Fe2SBr2 (Pnma) / r²SCAN+rVV10 / density ρ: 4.88 g/cm^3 / formation energy with respect to competing phases: 20 meV atom⁻¹ / cohesive energy per atom: 3.79 eV/atom
Mo8Ge (R-3), spin polarisation off / r2SCAN / density ρ: 10.03 g/cm^3 / cohesive energy per atom: 5.44 eV/atom / total density of states (TDOS) at EF: 0.584 per eV per atom
Ca2ScS4 (Cmmm) / r2SCAN / density ρ: 2.40 g/cm^3 / formation energy with respect to competing phases: 190 meV atom⁻¹ / cohesive energy per atom: 4.86 eV/atom / total density of states (TDOS) at EF: 0.52 per eV per atom
CaTa3O6 (Immm) / r²SCANh / density ρ: 9.42 g/cm^3 / formation energy with respect to competing phases: 18 meV atom⁻¹
Li2IrTeSe5 (P-1) / r2SCAN / density ρ: 6.30 g/cm^3 / formation energy with respect to competing phases: 32 meV atom⁻¹ / cohesive energy per atom: 3.40 eV/atom / total density of states (TDOS) at EF: 0.42 per eV per atom
GeTaO4 (C2/m) / r2SCAN / density ρ: 5.85 g/cm^3 / formation energy with respect to competing phases: 62 meV atom⁻¹ / cohesive energy per atom: 6.29 eV/atom
Bi4Te5Se (P2/m) / rev-vdW-DF2 / density ρ: 7.60 g/cm^3 / formation energy with respect to competing phases: 4 meV atom⁻¹
AgNbO2(O2) (Pba2) / r2SCAN / density ρ: 5.71 g/cm^3 / cohesive energy per atom: 5.04 eV/atom
Ac2MgTiO6 (R-3) / r2SCAN / density ρ: 8.14 g/cm^3 / formation energy with respect to competing phases: -58 meV atom⁻¹ / cohesive energy per atom: 6.61 eV/atom
HfTi2Cr3Ge3 (Amm2) / r2SCAN / density ρ: 7.69 g/cm^3 / formation energy with respect to competing phases: 36 meV atom⁻¹ / cohesive energy per atom: 4.65 eV/atom / total density of states (TDOS) at EF: 0.42 per eV per atom
MgSiTeO5 (P212121) / r²SCAN+rVV10 / density ρ: 4.44 g/cm^3 / formation energy with respect to competing phases: 120 meV atom⁻¹ / cohesive energy per atom: 5.19 eV/atom
Co4Ga3 (I4/mmm) / r2SCAN / density ρ: 9.03 g/cm^3 / formation energy with respect to competing phases: 30 meV atom⁻¹ / cohesive energy per atom: 4.05 eV/atom / total density of states (TDOS) at EF: 0.53 per eV per atom
YRu3P4 (P21/m), spin polarisation off / r²SCAN+rVV10 / density ρ: 6.80 g/cm^3 / cohesive energy per atom: 5.60 eV/atom / total density of states (TDOS) at EF: 0.343 per eV per atom
CuGa2RhS5 (Pm) / r²SCAN+rVV10 / density ρ: 4.54 g/cm^3 / formation energy with respect to competing phases: 0 meV atom⁻¹ / cohesive energy per atom: 4.21 eV/atom
Au2Bi (Fd-3m) / r2SCAN / density ρ: 15.49 g/cm^3 / cohesive energy per atom: 3.02 eV/atom / total density of states (TDOS) at EF: 0.211 per eV per atom; vs experimental value: density = 15.891 g/cm³ (maldonite, X-ray density)
ScSbS3 (P21/m) / r²SCAN+rVV10 / density ρ: 3.97 g/cm^3 / formation energy with respect to competing phases: 67 meV atom⁻¹ / cohesive energy per atom: 4.45 eV/atom
Ag2Ge2RuS5 (P1) / r²SCAN+rVV10 / density ρ: 5.20 g/cm^3 / formation energy with respect to competing phases: 85 meV atom⁻¹ / cohesive energy per atom: 3.97 eV/atom / total density of states (TDOS) at EF: 0.15 per eV per atom
In4B (R-3m) / r2SCAN / density ρ: 6.58 g/cm^3 / cohesive energy per atom: 3.06 eV/atom / total density of states (TDOS) at EF: 0.36 per eV per atom
Sc7Pd3H5 (P63mc) / r2SCAN / density ρ: 4.77 g/cm^3 / cohesive energy per atom: 4.09 eV/atom / total density of states (TDOS) at EF: 0.564 per eV per atom
Heusler Fe2VAl / r2SCAN / density ρ: 6.96 g/cm^3 / formation energy with respect to competing phases: -43 meV atom⁻¹ / cohesive energy per atom: 4.66 eV/atom
ScZrMn3Co (Cm) / r2SCAN / density ρ: 6.47 g/cm^3 / formation energy with respect to competing phases: 40 meV atom⁻¹ / cohesive energy per atom: 4.19 eV/atom / total density of states (TDOS) at EF: 0.85 per eV per atom
Cr2GaGe (P4/mmm) / r2SCAN / density ρ: 6.68 g/cm^3 / formation energy with respect to competing phases: 94 meV atom⁻¹ / cohesive energy per atom: 3.41 eV/atom / total density of states (TDOS) at EF: 0.55 per eV per atom
LaHf3As4 (P-6m2) / r²SCAN+rVV10 / density ρ: 9.33 g/cm^3 / formation energy with respect to competing phases: 29 meV atom⁻¹ / cohesive energy per atom: 5.88 eV/atom / total density of states (TDOS) at EF: 0.35 per eV per atom
Y7Ge (P21/c), spin polarisation off / r2SCAN / density ρ: 4.59 g/cm^3 / cohesive energy per atom: 4.31 eV/atom / total density of states (TDOS) at EF: 1.755 per eV per atom